Simulation summary

formula, symmetry, system, method, result, experimental value
Be2PtCo, Fm-3m, -, GGA-PBEsol, density 11.54 g/cm3; total DOS at the Fermi energy 0.29 per eV per atom, -
MnSiP, Cmce, -, r²SCAN, ΔE_f -0.23 eV per atom, -
InCd2CuSe4, I-42m, -, r2SCAN+rVV10, volume 26.2 Å3/atom, -
ordered Hg2AsBr0.5Cl0.5, Pmma, -, "r2SCAN+rVV10, averaged at 300 K", average hole effective mass 0.46 mₑ, -
PbCaO3, Pna2_1, NM calculation, r²SCAN, ΔE_f -1.95 eV per atom, -
EuCl9, R-3, -, r2SCAN+rVV10, ΔE_f -0.95 eV per atom, -
Ta2Ti3Sb, P4/mmm, -, GGA-PBEsol, magnetic moment 0.00 μ_B/atom, -
PbTl5TmSr, Immm, -, r²SCAN, ΔE_f -0.27 eV per atom, -
RhSi3SbAs2, Cm, -, "r2SCAN, of the electrons alone", optical anisotropy Δn 0.381; optical index n 4.380, -
defect chalcopyrite Al2HgSe4, -, -, HSE, calculated E_g^dir 2.42 eV; density 5.17 g/cm3; energy above the convex hull of competing phases -29 meV atom⁻¹, "Al2HgSe4 (spinel, Fd-3m): density = 6.06 g/cm³ (metastable high-pressure phase, X-ray density)"
SnN2H6Br2, Imm2, -, r2SCAN+rVV10, density 3.16 g/cm3; energy above the convex hull of competing phases 20 meV atom⁻¹; atomization energy per atom 3.27 eV per atom, -
Zn2In(BO3)Cl2, R3, -, r²SCAN, ΔE_f -1.72 eV per atom, -
Rb6OSe2, P-3m1, -, the Bethe-Salpeter equation (on r2SCAN's bands), Bethe-Salpeter binding energy E_b of the first singlet exciton 0.574 eV; first bright exciton energy above S_1 0.000 meV; first bright exciton's total oscillator strength 0.24 per nm³; first bright exciton's oscillator strength in its most strongly absorbed polarisation 0.4 per nm³, -
Li2S2, P6_3/mmc, -, "an independent-particle absorption spectrum (r2SCAN+rVV10, shifted to HSE06's gap)", Δn(589 nm) 0.608; refractive index n (λ = 589 nm) 2.40; calculated optical absorption edge minus bandgap 0.08 eV, -
LN-type TiZnO3, -, -, r²SCAN, volume 10.2 Å3/atom, -
Nb2CdBa3O9, P-3m1, -, r²SCAN, calculated band gap E_g 3.50 eV, -
SnF, P6/mmm, -, vdW-DF-cx, volume 23.5 Å3/atom, -
NiYSi2, Cmcm, "wavelength: 633, thickness: 10", GGA-PBEsol, lowest principal plasma energy 4.02 eV; reflectance at 633 nm 53 %; −ε′/ε″ (633 nm) 0.00; perceptual lightness L* 76; a* (CIE 1976 L*a*b*) 3; colour coordinate b* 1, -
WSrN3, P1, -, GGA-PBEsol, volume 14.1 Å3/atom, -
BiTlRb2F6, Fm-3m, -, r2SCAN+rVV10, magnetic moment 0.00 μ_B/atom, -
Sr(OH)F, Pmn21, -, r²SCAN, ΔE_f -2.78 eV per atom, -
AlCuP4, P4_1, -, r²SCAN, volume 18.9 Å3/atom, -
Hg3TeS2, Imm2, "temperature: 300, doping: 20", scattering in proportion to the density of states in r2SCAN with spin-orbit coupling, "thermoelectric power for 10²⁰ electrons/cm³ at 300 K assuming a relaxation time inversely proportional to the density of states -3 μV/K; S (p = 10²⁰ cm⁻³, T = 300 K, τ⁻¹ ∝ DOS) 41 μV/K", -
Zn2Pt3LiH, P4/mmm, -, GGA-PBEsol, 300 K nanowire resistivity for a square cross section 8 nm on a side 12.4 micro-ohm cm, -